Computed values

transition-state theory on r²SCAN+rVV10 run on a-SiOC (9 at.% C, H-free, Si42C10O64 supercell), reaction Si-C + H2S → Si-SH + H-C of one molecule with one Si-C bond, at a 1.89 Å scissile bond chosen as representative, where the attacked silicon has 2 O and 2 C ligands and the leaving carbon binds 4 Si, its other bonds at 82°, 112° and 120° to this one (remark: not checked against measurements; the glass is a bond-switching model; no tunnelling or back reaction) finished: pre-exponential factor including the ZPE term at 25 °C (log10 of the value in s⁻¹) = 11.4, base-10 logarithm of the unimolecular rate constant in s⁻¹ for reaction of the pre-reactive complex at 400 °C = -16.9, base-10 logarithm of the per-bond reaction rate in s⁻¹ under equilibrium with the gas phase (p = 1 bar, T = 400 °C) = -20.0, pre-exponential factor including the ZPE term at 400 °C (log10 of the value in s⁻¹) = 10.7, base-10 logarithm of the unimolecular rate constant in s⁻¹ for reaction of the pre-reactive complex at 900 °C = -5.3, base-10 logarithm of the per-bond reaction rate in s⁻¹ under equilibrium with the gas phase (p = 1 bar, T = 900 °C) = -9.2
r2SCAN run on ruthenium monosilicide (Pm-3m), [111] tensile test at a constant confining pressure of 8 GPa, other stresses relaxed, stress and strain measured from the hydrostatically compressed state finished: minimum eigenvalue of the acoustic tensor at 5% tensile strain = 92.6 GPa, minimum eigenvalue of the acoustic tensor at 7.5% tensile strain = 83.6 GPa
PBEsol run on (-111) facet of monoclinic HfO2 hydroxylated to 2.3 terminal and 2.3 bridging OH sites per nm², band of the symmetric Hf-O stretch of O bonded to two Hf and Mo (mixed with the antisymmetric Mo-F stretch of F bonded to Hf and Mo; Hf-O stretch of OH bonded to two Hf; one mode per cell) at the reacting site before the step O-MoF5* + H2O → O-MoF4(OH)* + HF (earlier: MoF6 binds at O-H and loses F as HF), 1.3 nm² surface cell (remark: such values missed their lab check in r2SCAN+rVV10; other bonds also changed, which the equation doesn't show; less sure, as it couples to atoms that were held) finished: harmonic vibrational frequency = 418 cm-1
rev-vdW-DF2 run on reaction SiH(CH3)3* → SiH(CH3)2* + CH3* on Ir(111) precovered with 1.9 hfac per nm², 1.61 nm² cell, hfac: hexafluoroacetylacetonate (remark: the barrier may be too high, as the path starts above the reactants' lowest state; further bonds break past the saddle) finished: length of the breaking Si-C bond in the transition state = 3.88 Å, absolute value of the transition-state imaginary frequency, frozen slab = 78 cm-1, Bader charge on the adsorbate in the transition state (net) = 0.59 e, zero-point energy contribution to the forward activation barrier = -0.05 eV
r²SCAN on r²SCAN+rVV10 geometries run on a free-standing (010) film of 4 cation layers cut from polar orthorhombic (Pca21) ZrO2, polar axis c, bare (remark: not checked against measurements; it may have no barrier to the lower form; only metastable) finished: γ_surf (mean of both faces) = 1.84 J/m^2, energy above the bulk monoclinic (P21/c) polymorph = 821.7 meV per cation, absolute difference in E_vac between the top and bottom surfaces = 0.00 eV
HSE06 ΔSCF on r²SCAN+rVV10 geometries run on F/Si(100)-(2×1) (1 ML, one F per dimer atom), surface Si atom (bonded to F and 3 Si, and to N of the adsorbate; 1.2 Å below the adsorbate-free surface's top heavy atom) beside intact adsorbed ZrCp(NMe2)3, 0.85 nm⁻² coverage (remark: its lab check passed, but had no case like this; at best metastable, as a reacted form is lower) finished: Si 2p3/2 BE (vs. E_vac of the adsorbate-free surface, one-point calibration to experiment) = 106.98 eV, silicon 2p3/2 core-electron binding energy shift (ΔCEBE) from the same level in the substrate = 1.26 eV
RPBE run on migration of Zn along a Σ3 [1-10](112) symmetric tilt grain boundary in fcc-Rh (remark: the same calculation in r2SCAN missed its lab check) finished: E(substitutional Zn) − E(most stable Zn state there) = 0.00 eV, relative energy of the substitutional Zn–vacancy pair on Rh sites, referenced to the most stable Zn state there = 1.26 eV, E(Zn interstitial or interstitialcy) − E(most stable Zn state there) = 1.83 eV
PBEsol run on In-doped tetragonal (P42/nmc) HfO2 with In on 6.25% of cation sites and compensating vacancies on 1.56% of O sites, polar-phase (111) in-plane lattice, ε_∥ = 0%, this phase in its lowest-energy epitaxial orientation, single quasirandom Hf30In2O63 supercell (remark: the same calculation in r2SCAN+rVV10 missed its lab check; the tetragonal cell is distorted, and is tetragonal only on average) finished: relative energy with respect to the ferroelectric Pca2_1 film = 44.5 meV per formula unit
r²SCAN on HSE06 geometries run on 4H-silicon carbide (P63mc), Mg_Si-Ti_Si pair, 4H polytype, charge 0, spin 1, on the quasi-cubic site of Si and the quasi-cubic site of Si, about C1 symmetry, nucleus: C with 3 Si at 1.83 to 1.85 Å and 1 Mg at 2.12 Å, 3.43 Å from the atom with the most spin (remark: the ground state is unsure) finished: spin-up minus spin-down electron count in the atom's Voronoi cell = 0.236 electrons
r²SCAN+rVV10 run on clean GaSb(110) surface, reaction As(CH3)3(g) → As(CH3)2* + CH3* (dissociative adsorption; As(CH3)2 goes to the Sb atom and CH3 to the Ga atom) at two bonded surface atoms (bare Ga and bare Sb), 1.58 nm² supercell finished: d(As–Sb) at the TS (bond formed) = 3.21 Å, d(C–Ga) at the TS (bond formed) = 2.10 Å, TS bond length of the As–C bond that is cleaved = 2.85 Å, lower bound on the size of the imaginary frequency along the reaction coordinate at the TS = 52 cm-1
RPBE//rev-vdW-DF2 run on the reaction (CH3)2NNH2* → N(CH3)2* + NH2* on Mo(110) precovered with 5.3 I per nm², 1.12 nm² cell (remark: the barrier may be too high, as the path starts above the reactants' lowest state; the layer rearranges into a higher form than its reference, and a lower one may exist; any barrier to entering the layer is left out) finished: transition-state energy referenced to the vapour-phase reactant = 1.47 eV
harmonic transition-state theory on r²SCAN+rVV10//rev-vdW-DF2 run on reaction Ni(dmap)2* → Ni(CH3N(CH3)CH2C(CH3)O)(dmap)* + H* on Al/Ni-terminated NiAl(110) precovered with 7.3 CH3 per nm², 1.64 nm² cell, dmap: 1-dimethylamino-2-propoxide (remark: the same calculation in rev-vdW-DF2 missed its lab check on clean surfaces' barriers; may be too fast, as any rise to the separated fragments isn't counted) finished: log10 k_f(200 °C) in s⁻¹ = 1.8, log10 k_f(300 °C) in s⁻¹ = 3.8, log10 k_f(400 °C) in s⁻¹ = 5.2, log10 of the reactive sticking probability at 300 °C, assuming no blocking by the layer = -7.4
transition-state theory on r²SCAN+rVV10 run on a-SiOCN (11 at.% H, Si40O40N18C10H14 supercell), reaction Si-C + HCl → Si-Cl + H-C of one molecule with one Si-C bond, reacting bond Si–C, d = 2.03 Å, one site picked for a low TS, attacked Si: 1 O, 1 N, 2 C neighbours, leaving C: 4 Si neighbours at 99°, 115°, 116° to the bond (remark: not checked against measurements; the glass is a bond-switching model; may be several orders of magnitude too high; the highest of 2 saddles; no tunnelling or back reaction) finished: base-10 logarithm of the unimolecular rate constant in s⁻¹ for reaction of the pre-reactive complex at 25 °C = -10.8, base-10 logarithm of the per-bond reaction rate in s⁻¹ under equilibrium with the gas phase (p = 1 bar, T = 25 °C) = -10.8
r2SCAN run on amorphous gallium zinc oxide with an atomic Ga:Zn ratio of 5:1, Ga atom (with a share of the trapped electrons; neighbours O at 1.86, 1.91 and 1.92 Å; nearest metal Ga at 2.49 Å; 1.53 Å from the defect) at an O vacancy (charge 0; the missing O was bonded to 3 Ga; nearest metals Ga at 1.5 Å, Ga at 1.5 Å, Ga at 2.4 Å, Ga at 2.9 Å and Ga at 3.3 Å) (remark: not checked against measurements; a learned potential made the glass; with the core hole its sign may differ) finished: initial-state Ga 1s core-level shift (CLS) from the mean Ga binding energy in the defect-free film = -0.54 eV, initial-state chemical shift of the Ga 1s XPS binding energy from the same atom's defect-free value = 0.06 eV
r²SCAN+rVV10//rev-vdW-DF2 run on reaction Si2Cl6* → 2 SiCl3* on Si-terminated C54-TiSi2(111) precovered with 3.3 (Cp) per nm², supercell area of 1.82 nm² (remark: the same calculation in rev-vdW-DF2 missed its lab check on clean surfaces' barriers; only an estimate, as no saddle converged) finished: forward activation barrier from the adsorbed reactant = 2.61 eV, transition-state energy referenced to the vapour-phase reactant = 2.03 eV
rev-vdW-DF2 on r²SCAN+rVV10 geometries run on Si22C22O33H66 model of organosilicate glass (SiCOH) with a methyl-to-silicon ratio of 1, reaction Si-O + H2S → Si-SH + H-O of one molecule with one Si-O bond, attack on Si bonded to 3 O and 1 C, cleaving one typical 1.62 Å bond to O that bridges 2 Si at 148° (remark: not checked against measurements; the glass is a bond-switching model) finished: reactant complex energy with respect to the isolated molecule and the empty glass = -0.39 eV
HSE06 run on bixbyite indium oxide (Ia-3), N_O-Zn_In pair, charge +3, spin 1/2, on the In site with 6 O at a mean 2.19 Å, about C1 symmetry, nucleus: In with 6 O at 2.11 to 2.29 Å, 3.1 Å from the atom with the most spin (remark: the isotropic part lacks core polarization) finished: ¹¹⁵In isotropic hyperfine constant = 81.7 MHz, anisotropic ¹¹⁵In hyperfine interaction constant b (A∥ = a + 2b) = 5.94 MHz
ωB97M-V/SMD//B3LYP-D4 with no outer waters run on aqueous conversion of [Ba(C2H7O7P2)(H2O)6]⁺ (dodecahedral, singlet, ligand bound by 2 phosphoryl O, protonated at alcohol O and phosphoryl O ×3) to [Ba(C2H7O7P2)(H2O)7]⁺ (capped square antiprismatic, singlet, ligand bound by 1 alcohol OH and 1 phosphoryl O, protonated at coordinated alcohol O and phosphoryl O ×3), balanced by liquid water; ligand, in any protonation state: 1-hydroxyethane-1,1-diphosphonate (remark: not checked against measurements) finished: ΔG⦵ at 25 °C = 23.6 kJ mol⁻¹
PBE0-D3(BJ)/SMD//B3LYP-D4 run on aqueous oxidation of the Si-H bond of Si-H at a corner of a ten-atom cage cut from silicon and capped with H, as on a (111) face (a cluster model of silicon) by ClO⁻, multistep oxidation in 1 M etchant with 3 extra explicit solvent waters (remark: this method missed its lab check; the change with temperature is unreliable; only the oxidant's O transfer was searched, and its Cl transfer may be much faster) finished: log10 of the pseudo-first-order Eyring rate constant per bond in s⁻¹ at 80 °C and 1 mol/L etchant = 0.0
RPBE//r²SCAN+rVV10 run on Ru(10-10) slab, initially bare, with H surface coverage of 13.1 atoms per square nanometre, reaction H(g) → H(surface), 0.92 nm² supercell (remark: r2SCAN+rVV10 missed its lab check; r2SCAN+rVV10's magnetism here may be an artefact) finished: mean reaction energy between zero coverage and this coverage = -2.68 eV
ωB97X-D3(BJ) run on protonolysis reaction InCl3(g) + CH3SH(g) → In(CH3S)Cl2(g) + HCl(g) finished: reacting In-Cl bond length in reactant 1 = 2.28 Å, Mayer bond order (MBO) of the reactive In–Cl bond in the first reactant = 1.06, Hirshfeld stockholder charge of the first reactant's indium atom = 0.67 e, length of the reacting H–S bond in the second reactant = 1.34 Å, H-S Mayer BO (reacting bond, reactant 2) = 0.98
r2SCAN run on zinc-blende gallium arsenide, Se_As-Sn_Ga pair, charge state 0 finished: mean Bader charge on 3 Ga atoms at 2.8 Å from the defect centre = 0.72 e, mean Bader charge on 3 As atoms at 3.8 Å from the defect centre = -0.70 e, mean Bader charge on 2 As atoms at 4.0 Å from the defect centre = -0.66 e, mean Bader charge on 3 As atoms at 4.4 Å from the defect centre = -0.63 e, mean Bader charge on 3 Ga atoms at 5.0 Å from the defect centre = 0.67 e, mean Bader charge on 2 Ga atoms at 5.9 Å from the defect centre = 0.67 e
r2SCAN run on amorphous oxide with a metal composition of In:Ga:Zn = 3:1:1, O atom (bonded to 3 In; 2.76 Å from the defect) at interstitial H (charge -1; as H on metal; nearest metals Zn at 1.6 Å, In at 1.9 Å, In at 2.3 Å, Zn at 3.0 Å and Zn at 3.5 Å) (remark: such values missed their lab check; a learned potential made the glass; usually not the lowest form at this charge) finished: C_Q (e²qQ/h) of ¹⁷O = 5.54 MHz, quadrupole asymmetry parameter η = 0.54
optB88-vdW//rev-vdW-DF2 run on reaction Cu(hfac)(vtms)(g) + 2 Al(CH3)3(g) → CuAl2(s) + vtms(g) + 11/16 CF2CCHCCF(g) + 63/16 CH3F(g) + 2 CO(g) + 13/8 CH4(g), hfac: hexafluoroacetylacetonate, vtms: vinyltrimethylsilane, SiC5H12 (remark: this method missed its lab check, putting depositions too far uphill) finished: ΔE_el for the reaction = 4.45 eV, ΔG at 200 °C with each gas at 1 bar = 0.05 eV, ΔG at 300 °C with each gas at 1 bar = -0.83 eV, ΔG at 400 °C with each gas at 1 bar = -1.68 eV